Computed values

With DFT (LDA), we obtain for CuCa2O3 (Immm) a density of states within about 0.2 eV of the Fermi level of 0.113 states/eV per atom. With r2SCANh, we obtain for BiMgS2I (C2/m) a calculated band gap of 2.56 eV. With r2SCAN+D3(BJ)-ATM, we obtain for ordered Mg2In0.5Ga0.5PN4 (Pm) (remark: doubtful: it includes the strain energy of another functional's geometry) a formation energy of -0.95 eV per atom. Calculations on AlB2-type ScB2 (+0.8% biaxial strain in the (0001) plane) with HSE12s (remark: without LO-TO splitting) yield a highest zone-center phonon of 816 cm⁻¹.